Q: What does r²SCAN, from the optical spectrum give for MgNi2Sb in Fm-3m?
A: The conduction-electron plasma energy is 5.72 eV.

Task: estimate the r²SCAN, of the electrons alone, at long wavelengths result for LuTiNbO<sub>6</sub> in P3.
Answer: index of refraction (n) 2.205 and birefringence Δn 0.312

When PtS (P42/mmc) is measured, the optical gap is 0.8 eV (298 K).
Q: What does HSE give for platinous sulfide in P4<sub>2</sub>/m?
A: The calculated smallest direct gap is 1.38 eV.

Q: What does r²SCAN+D4 give for hexagonal GST-124?
A: The electron band mass is 0.15 m_e.

Task: estimate the r²SCAN result for Heusler Ru2TiAl in Fm-3m.
Answer: atomic volume 13.9 Å³/atom

When NaLiSO4 (hexagonal, P31c) is measured, the density is 2.54 g/cm³.
Q: What does r²SCAN give for NaLiSO4 in P31c?
A: The crystal density is 2.34 g cm⁻³, the energy relative to the most stable decomposition products is 42 meV/atom and the cohesive energy per atom is 4.39 eV atom⁻¹.

Task: estimate the r²SCAN result for rubidium hexafluoroarsenate(V) in R-3.
Answer: ΔH<sub>f</sub> -2.65 eV atom⁻¹

Task: estimate the phonons at Γ and the response to a field (r²SCAN) result for ZnAl<sub>2</sub>As<sub>4</sub> in P2<sub>1</sub> (temperature: 300, bands: hse06, carriers: holes, doping: 19).
Answer: ε<sub>s</sub> (AMSET input) 11.5 and effective energy of the polar optical phonons 34 meV

Q: What does r²SCAN+rVV10 give for Y<sub>3</sub>GePo<sub>2</sub> in P-3m1?
A: The atomic volume is 29.5 Å³/atom.

Task: estimate the r²SCAN result for Na<sub>2</sub>CdO<sub>2</sub> in I4/mmm.
Answer: ΔH<sub>f</sub> -1.29 eV atom⁻¹

Task: estimate the GGA-PBEsol result for TlGe<sub>2</sub>SbSe<sub>6</sub> in P1.
Answer: atomic volume 27.6 Å³/atom

Task: estimate the r²SCAN result for MoRhB in Pnma.
Answer: calculated band gap 0.00 eV

Task: estimate the r²SCAN, from the optical spectrum result for AuZnAl in F-43m.
Answer: conduction-electron plasma energy 8.78 eV

Q: What does r²SCAN give for calcium pernitride in Immm?
A: The crystal density is 2.73 g cm⁻³, the energy relative to the most stable decomposition products is 15 meV/atom, the cohesive energy per atom is 4.50 eV atom⁻¹ and the density of states at the Fermi energy is 0.16 per eV per atom.

Task: estimate the r²SCAN+rVV10 result for aluminum oxide bromide in Pca2<sub>1</sub>.
Answer: net spin moment 0.00 μ_B/atom

Task: estimate the r²SCAN result for Ca<sub>2</sub>Pd<sub>3</sub>Ga in R-3m.
Answer: net spin moment 0.00 μ_B/atom

Q: What does r²SCAN+rVV10 give for zinc blende ZnSe in F-43m?
A: The net spin moment is 0.00 μ_B/atom.

Experiment gives LiMoAsO6 (Pna21) a density of 4.43 g/cm³ (X-ray density).
Q: What does r²SCAN give for LiMoAsO<sub>6</sub> in R3?
A: The crystal density is 4.99 g cm⁻³, the energy relative to the most stable decomposition products is 126 meV/atom and the cohesive energy per atom is 4.74 eV atom⁻¹.

Task: estimate the GGA-PBE result for LiMgPd in Pnma.
Answer: atomic volume 16.3 Å³/atom

Task: estimate the r²SCAN result for Hf<sub>6</sub>RuBi<sub>2</sub> in P-62m.
Answer: net spin moment 0.00 μ_B/atom

Q: What does perturbation theory (r²SCAN) give for orthorhombic silicon diphosphide in Pnma (temperature: 300, bands: hse06, carriers: holes, doping: 19)?
A: The ion-clamped dielectric constant passed to AMSET is 7.8.

Q: What does r²SCAN give for CaC4O4 in C2/m?
A: The ΔH<sub>f</sub> is -1.23 eV atom⁻¹.

Q: What does r²SCAN give for CaPd<sub>2</sub>Au<sub>3</sub> in P6/mmm?
A: The net spin moment is 0.00 μ_B/atom.

Task: estimate the r²SCAN result for YAgO<sub>2</sub> in R-3m.
Answer: net spin moment 0.00 μ_B/atom